| compound | symmetry | method | bulk modulus [GPa] |
|---|---|---|---|
| strontium zinc oxide | P3_121 | rigid-ion Morse (force field) | 87 |